Calculated properties

glassy InGaZnO₄, In atom (bonded to 4 O; 3.58 Å from the defect) at an O vacancy holding one H (charge +1; as H on metal; the missing O was bonded to 1 In, 1 Ga and 2 Zn; nearest metals Zn at 2.1 Å, Ga at 2.1 Å, In at 2.1 Å, Zn at 2.3 Å and Zn at 3.3 Å)
functional: r2SCAN
remark: such values missed their lab check, which had only other elements; a learned potential made the glass
¹¹⁵In nuclear quadrupole coupling constant (C_Q): -283 MHz
ηQ: 0.84

a free-standing (111) film of 5 cation layers cut from polar orthorhombic (Pca21) ZrO2, polar axis c, with 1 H2O taken up on each face per 46 Å² cell
functional: one-shot HSE06 on r2SCAN+rVV10 orbitals and geometries
remark: not checked against measurements; it may have no barrier to the lower form; sensitive to the arrangement of H; only metastable
IP − IP_bare (each from the bulk valence band edge and averaged over both faces): -0.21 eV

dissociative electron ionisation of an isolated NbFCl molecule giving neutral NbF, Cl⁺ and 2 outgoing electrons
functional: PBE0-D3(BJ)//ωB97X-D3(BJ)
remark: not checked against measurements
reaction threshold energy from thermochemistry at 0 K: 18.02 eV

amorphous multicomponent oxide with In, Ga and Zn cations in a mole ratio of 1:1:2, Ga atom (bonded to 4 O; 3.72 Å from the defect) at an O vacancy holding one H (charge -1; as H on metal; the missing O was bonded to 1 In and 2 Zn; nearest metals Zn at 1.9 Å, Zn at 2.3 Å, Zn at 2.9 Å, In at 2.9 Å and Zn at 3.3 Å)
functional: HSE06 on r2SCAN geometries
remark: such values missed their lab check; a learned potential made the glass; it may ionize in a larger cell; metals trap two of the electrons, and in HSE06 such forms are almost never as stable as charge +1; includes a lasting rearrangement of the glass
NQCC C_Q for Ga-71: 16.0 MHz

[Cu(H₂O)₆]²⁺ + CH₂N₅⁻ = [Cu(CH₂N₅)(H₂O)₅]⁺ + H₂O (aqueous), ligand, in any protonation state: 5-aminotetrazolate
functional: LC-ωPBE-D3(BJ)/SMD//B3LYP-D4 with no outer waters
remark: the same calculation in ωB97M-V/SMD missed its lab check; the method's mean absolute error on like measurements is 8.8 log units
log K for binding at 25 °C: 10.3

isolated neutral Br–Sn diatomic system, lowest-lying state found, measured from the free-atom dissociation limit
functional: scalar-relativistic ωB97M-V
remark: not checked against measurements
energy relative to the separated atoms at R = 1.3 Å: 57.88 eV
energy relative to the separated atoms at R = 1.4 Å: 38.24 eV
energy relative to the separated atoms at R = 1.5 Å: 24.75 eV
energy relative to the separated atoms at R = 1.6 Å: 15.40 eV
energy relative to the separated atoms at R = 1.8 Å: 4.498 eV
energy relative to the separated atoms at R = 2 Å: -0.532 eV

HCl-treated Al₂O₃(0001) (alpha phase, bare before treatment, 7.3 molecules adsorbed per nm²), in-plane supercell area: 1.37 nm2
functional: rev-vdW-DF2//r2SCAN+rVV10
remark: a rebuilt layer, which a real surface needn't reach
ΔE_vac vs. the unmodified surface (referenced to the potential deep in the slab): 2.33 eV

amorphous In-Ga oxide (In:Ga = 1:5), Ga atom (bonded to 5 O; 3.84 Å from the defect) at interstitial H (charge +1; as a hydroxyl; nearest metals Ga at 2.4 Å, Ga at 2.6 Å, In at 2.7 Å, Ga at 2.9 Å and Ga at 3.6 Å)
functional: r2SCAN
remark: not checked against measurements; a learned potential made the glass; without the cell's charged background, about 0.2 eV higher per unit of positive charge; with the core hole its sign may differ
initial-state contribution to the Ga 1s binding energy shift from the average over Ga atoms in the defect-free film: -0.34 eV
Ga 1s binding energy shift without final-state effects, relative to the same atom in the absence of the defect: 0.03 eV

bare Cu(111) vs. a-TiO₂ (4.1 OH/nm²), initial uptake of HfCl4 after the inhibitor pyridine (100 Pa; a layer with a one-molecule gap in each cell wherever it stays), p_precursor = 10 Pa
functional: transition-state theory on rev-vdW-DF2//r2SCAN+rVV10 (no better than guessing on published processes)
remark: this method missed its lab check on sticking probabilities; first steps on ideal surfaces, not a film's selectivity; one patch of a glass that a learned potential made; the limits are for a further step that takes 1 s or no time; this approach missed its lab check on selectivity; uptake on Cu(111) is rough; uptake on TiO2 may be too high
log10 uptake-rate ratio, Cu(111) over TiO₂, at 150 °C (lower bound): -8.8
log10 uptake-rate ratio, Cu(111) over TiO₂, at 250 °C (lower bound): -10.2
log10 uptake-rate ratio, Cu(111) over TiO₂, at 350 °C (lower bound): -11.1
orders of magnitude by which uptake on Cu(111) is faster than on TiO₂ at 150 °C, upper limit: 0.0
orders of magnitude by which uptake on Cu(111) is faster than on TiO₂ at 250 °C, upper limit: 0.0
orders of magnitude by which uptake on Cu(111) is faster than on TiO₂ at 350 °C, upper limit: -0.1

the reaction cyclo[CCHCHCHCHCH]* + O* → cyclo[CCCHCHCHCH]* + OH* on Rh(111)
functional: r2SCAN+rVV10//rev-vdW-DF2
remark: the same calculation in rev-vdW-DF2 missed its lab check; the slab's lower magnetic state isn't used
activation energy relative to the separately adsorbed reactants: 1.62 eV

crystalline SiO₂ in the α-cristobalite form, (101) face, with 4.9 F atoms/nm², reaction Si* + F* + H2(g) → SiH* + HF(g) at a top Si atom (originally bonded to 3 O and 1 F), in-plane supercell area: 1.63 nm2
functional: HSE06-D3(BJ)//r2SCAN+rVV10
remark: not checked against measurements
reaction energy of ligand uptake: 1.27 eV

Lu/Ta co-substituted HfO₂ (monoclinic, P21/c) with cation fractions of 3.12% and 3.12%, respectively, fully relaxed Hf₃₀LuTaO₆₄ supercell, one special quasi-random structure
functional: r2SCAN
remark: not checked against measurements
orientationally averaged ε∞: 4.57